DFT results

Compound  Space group  Method  Remark  Energy of mixing from MgSiO3 and MgGeO3 in the C2/m structure [meV/atom]
Mg$_{2}$SiGeO$_{6}$  Cm  WC  doubtful: it includes the strain energy of another functional's geometry  11.46